rocksaline MgN2W
functional: r2SCAN
electron effective mass m*: 0.52 m_e